First-principles data

Q: What does PBEsol on r2SCAN geometries give for dissolved Rh in Ni2Si [Pnma] (rich limits set by the pure elements or spontaneous vacancies, ignoring other compounds) (remark: the same calculation in r2SCAN missed its lab check)?
A: The equilibrium activation energy of diffusion by Ni vacancies, from its most stable site (Ni-rich) is 2.44 eV and the equilibrium activation energy of diffusion by Ni vacancies, from its most stable site (Si-rich) is 1.51 eV.

Q: What does r²SCAN give for W dissolved in Ni$_{3}$Si [#221] (Δμ$_{i}$ ≤ 0 and vacancy E$_{f}$ ≥ 0 as the only bounds on the rich limits, no limits from other compounds) (remark: this method missed its lab check; this route is in doubt)?
A: The equilibrium activation energy of diffusion by Ni vacancies, from its most stable site (Ni-rich) is 4.18 eV and the equilibrium activation energy of diffusion by Ni vacancies, from its most stable site (Si-rich) is 1.75 eV.